Simulation summary

| compound | system | theory | remark | result |
|---|---|---|---|---|
| gas-phase dissociative electron attachment e⁻ + Si(nPr)Cl3 → SiCl3⁻ + nPr | - | ωB97M-V//ωB97X-D3(BJ) | not checked against measurements | thermochemical threshold energy at 0 K 0.93 eV |
| elementary step ZnCl2* → ZnCl* + Cl* on Zn-covered Rh(111) with 11.9 preadsorbed Zn atoms per nm² | periodic surface cell of 1.01 square nanometres | RPBE//rev-vdW-DF2 | this method puts whole depositions too far uphill; the surface itself rearranges; an adsorbed state may be short-lived; the layer rearranges into a higher form than its reference, and a lower one may exist | reaction energy (each species adsorbed separately) -0.14 eV |
| removal of SH from gaseous B(SH)3 to leave B(SH)2 | - | CCSD(T)//ωB97X-D3(BJ) | not checked against measurements | bond dissociation energy at 0 K 4.28 eV |
| H interstitial at the (114)[1-10] symmetric tilt GB in C11b MoSi2 | A = 0.81 nm² per solute | GGA-PBEsol | not checked against measurements | segregation energy from an interstitial site in bulk MoSi2 (negative if bound) (most stable site) -0.90 eV |
| sapphire (aluminum(III) oxide) | zirconium-hydrogen pair (Zr_Al–H_i), charge 0, C3 symmetry, local vibrational mode: the 2nd highest of 2, 2-fold degenerate | r²SCAN | - | isotope shift of the harmonic wavenumber (D in place of the defect's H) -317.0 cm-1; harmonic H/D wavenumber ratio (D in place of the defect's H) 1.356 |
| HfO2/nitrided SiO2/Si(001) | O atom (bonded to 1 Si at 1.63 Å and 2 Hf at 2.26 to 2.30 Å; 1.8 Å into the amorphous SiO2 from the SiO2/HfO2 interface nearest the channel's upper face) in a stack | HSE06 | one small model of the interface | intrinsic-atomic-orbital (IAO) charge of O (ground state) -0.87 e |
| a bilayer of WSSe (S-W-Se from the bottom) on WSSe (Se-W-S from the bottom) with its upper layer shifted 1/6 of the cell's long diagonal from AbA AcA stacking | sites lettered from the bottom, anions in capitals, AbA BaB is at 1/3 | r2SCAN+rVV10 | not checked against measurements | energy relative to AbA BaB stacking 44.10 meV per unit cell; interlayer spacing between the facing atomic planes 3.440 Å |
| V_O in a-In-Ga-O (In:Ga = 1:2) | model 4 (180 atoms/cell) | DD-PBE0 | a learned potential made the glass; not checked against measurements; corrected for the glass's own relaxation | long-range migration barrier from the deepest site (charge +2) 1.42 eV |